Calculated properties

AlN(0001) with three F for every four top Al atoms, recoil ejection of F from the surface, single recoil event of 8.005 eV, F knocked outward at 0° to the surface normal, starting 0.49 Å below the highest atom, 2 F-Al bonds to the substrate, 1.00 nm² supercell at 0 K by r2SCAN molecular dynamics (remark: the fragment may still share charge with the slab where its flight was stopped) → upward displacement of the F atom at 6.11 fs 0.54 Å, upward displacement of the F atom at 12.93 fs 1.07 Å, upward displacement of the F atom at 19.49 fs 1.51 Å, upward displacement of the F atom at 28.68 fs 2.05 Å, upward displacement of the F atom at 39.5 fs 2.58 Å, upward displacement of the F atom at 49.66 fs 3.02 Å
reaction Cu(P(CH3)3)(Cp)* → Cu(Cp)* + P(CH3)3* on Al-terminated θ-CuAl2(001) precovered with 6.0 C2H5 per nm², slab area 1.83 × 10⁻¹⁴ cm² per cell by rev-vdW-DF2 (remark: this method missed its lab check on clean surfaces' barriers; the surface itself rearranges; the layer rearranges into a higher form than its reference, and a lower one may exist; the search may have missed a lower arrangement of the layer; getting through the layer probably has a higher barrier; it binds differently on the clean surface) → difference in gas-referenced transition-state energy between the covered and clean surfaces (covered − clean) 2.68 eV
ZnF$_2$(110), ligand transfer F* + AlCl3 → Cl* + AlFCl2, which hands Cl to a top Zn atom (originally bonded to 5 F), periodic surface cell, 1.65 nm² in area by HSE06-D3(BJ)//r2SCAN+rVV10 (remark: not checked against measurements) → E(most strongly bound state found) − E(separated reactants) -3.28 eV, reaction energy from the most strongly bound state found to the separated products 2.83 eV
all-amorphous Al$_2$O$_3$-on-In$_3$GaZn$_2$O$_8$ stack, O atom (bonded to 2 Al at 1.73 to 1.74 Å with an angle of 138°; 4.9 Å from the defect's centre; 1.8 Å into the amorphous Al2O3 from the interface) at an O vacancy (charge +2; 2.8 Å into the amorphous In3GaZn2O8 from the interface) in a stack by HSE06 ΔSCF (remark: atoms' shifts narrowly missed their lab check; one small model of the interface; includes a wider rearrangement of the stack; atoms move off their sites) → E$_B$ − ⟨E$_B$⟩ for O 1s (average taken inside the amorphous Al$_2$O$_3$ without the defect) -0.44 eV
Nb_5/m-HfO$_2$($\bar{1}$11) with 2.3 terminal OH/nm² and 2.3 bridging OH/nm², most favorable adsorption geometry found, cluster unreacted with the surface by r2SCAN+rVV10 (remark: this method missed its lab check; rests on an intact structure that is metastable against reacting with the surface) → binding energy per atom relative to isolated adatoms (positive = bound) 1.81 eV, adatom detachment energy (one atom, final state an isolated adatom) 2.48 eV, E/atom above the bulk metal 2.16 eV, average energy per atom needed to remove all atoms of the cluster from the surface to vacuum as free atoms 4.60 eV, fragmentation energy, N → 3 + 2 atoms, both fragments adsorbed 3.27 eV
uncoated beta-Ga$_2$O$_3$(010), ordered monolayer of the phosphonic acid C4H11O3P (R-PO(OH)2 → RPO3H* + H*, R = butyl, H* on a surface anion), 2.91 molecules per square nanometre, with 2 in the computational cell by rev-vdW-DF2 (remark: protons moved, so the layer isn't quite the equation's product; includes a rearrangement of the surface) → number of tail bonds in the gauche conformation 0 per cell, average number of molecule–surface bonds 2.5 per molecule, average O–Ga bond length (molecule–surface) 1.99 Å
PtSSe/SnS$_2$ heterobilayer (top/bottom) in AbC/BaC stacking, upper layer S-Pt-Se bottom to top, stacking order: bottom → top, anions: uppercase, in-plane lattices: strained to match by HSE06-D3(BJ) on r2SCAN+rVV10 geometries (remark: not checked against measurements) → Δφ (electrostatic potential in vacuum, above minus below) 608.9 mV
aqueous Si-O scission with the H$_3$PO$_4$/H$_3$O⁺ pair as the etchant (Si(OSiH$_3$)(OH)$_2$-OH cluster for SiO$_2$), extra explicit H2O: 3, etchant: 1 mol/L, preassociated, mechanism: associative by ωB97M-V/SMD//B3LYP-D4 (remark: this method missed its lab check) → Gibbs free energy of association of the separated reactants into the reactant complex at 25 °C 24.7 kJ mol⁻¹, first transition-state Gibbs energy referenced to infinitely separated reactants (silicon–oxygen bond formation and 2 hydrogen transfers, 25 °C) 67.7 kJ mol⁻¹, Gibbs free energy of the first intermediate (adduct) relative to the separated reactants at 25 °C 46.6 kJ mol⁻¹, ΔG of the second intermediate vs. separated reactants (adduct, 25 °C) 48.2 kJ mol⁻¹, ΔG$_{TS2}$ relative to the free reactants (Si-O breaking, T = 25 °C) 52.9 kJ mol⁻¹, relative Gibbs energy of the post-reaction complex (25 °C, separated reactants as zero) 26.9 kJ mol⁻¹
amorphous In-Ga-Zn oxide (In:Ga:Zn = 3:1:2), O atom (bonded to 4 In; 2.70 Å from the defect) at interstitial H (charge +1; as a hydroxyl; nearest metals Ga at 2.3 Å, In at 2.7 Å, In at 2.7 Å, In at 2.9 Å and In at 2.9 Å) by r2SCAN (remark: not checked against measurements; a learned potential made the glass; includes a lasting rearrangement of the glass; without the cell's charged background, about 0.2 eV higher per unit of positive charge; with the core hole its sign may differ) → initial-state O 1s core-level binding energy shift relative to the O average in the defect-free film -0.49 eV, initial-state chemical shift of the O 1s XPS binding energy from the same atom's defect-free value -0.18 eV
transport of a substitutional S atom with an accompanying vacancy on the Rh sublattice along the Σ3 (112)[1$\bar{1}$0] symmetric tilt grain boundary of CsCl-prototype RhAl by PBEsol (remark: not checked against measurements) → diffusion barrier along [1$\bar{1}$0] 3.75 eV
amorphous In-Ga-Zn-O (In:Ga:Zn = 1:3:2), Zn atom (bonded to 5 O at 1.96 to 2.20 Å), undefected host, quenched structure no. 8 by HSE06 on r2SCAN geometries (remark: such values missed their lab check; a learned potential made the glass) → ⁶⁷Zn C_Q -5.6 MHz
Si(100)-(2×1), with one NH2 and one H on each dimer, and every NH2 on the same side of the row, reaction N-H* + Sn(NMe2)4 → N-Sn(NMe2)3* + HNMe2 (first ligand exchange), 1.18 nm² cell by RPBE//r2SCAN+rVV10 (remark: r2SCAN+rVV10 missed its lab check on barriers) → transition-state energy above the adsorbed reactants 0.64 eV, E$_{TS}$ relative to the separated reactants 1.36 eV, E$_a$,rev (from adsorbed products) 0.28 eV, overall kinetic barrier (largest E$_{later}$ − E$_{earlier}$ over all pairs of states, counting desorption) 1.36 eV
bare Ir(111), Br atom (bonded to Ti) of intact adsorbed TiBr4, coverage 0.98 per nm² by r2SCAN ΔSCF on r2SCAN+rVV10 geometries (remark: not checked against measurements) → BE(Br 3d5/2) + Φ(adsorbate-free surface) − BE(Br 3d5/2, Br bonded to Ti in TiBr$_4$ gas) -2.40 eV, Br 3d5/2 BE shift, initial-state part (adsorbate-free surface WF added, reference: Br bonded to Ti in gas-phase TiBr$_4$) -0.45 eV, electronic relaxation part of the work-function-corrected bromine 3d5/2 XPS shift vs. Br attached to Ti in TiBr$_4$ vapour (Φ of the adsorbate-free surface added) -1.95 eV
amorphous In-Ga-Zn-O (In:Ga:Zn = 2:3:1), O atom (bonded to 1 In and 2 Ga; 3.36 Å from the defect) at an O vacancy (charge +2; the missing O was bonded to 2 In, 1 Ga and 1 Zn; nearest metals In at 2.3 Å, In at 2.6 Å, Zn at 2.7 Å, Ga at 2.7 Å and In at 3.4 Å) by HSE06 on r2SCAN geometries (remark: such values missed their lab check; a learned potential made the glass) → ¹⁷O quadrupolar coupling constant C_Q 6.09 MHz
InAs (space group F-43m), in shear on (001) along [100], other stresses relaxed by RPBE → τ$_{true}$ at shear strain γ = 1.4% 0.45 GPa, τ$_{true}$ at shear strain γ = 3.5% 1.12 GPa, τ$_{true}$ at shear strain γ = 7% 2.23 GPa, τ$_{true}$ at shear strain γ = 10.5% 3.31 GPa, τ$_{true}$ at shear strain γ = 14% 4.33 GPa, τ$_{true}$ at shear strain γ = 17.5% 5.24 GPa
RhSi (space group Pnma), Os on Rh's site by r2SCAN (remark: not checked against measurements) → Os impurity formation energy, referenced to bulk Os and bulk Rh 1.01 eV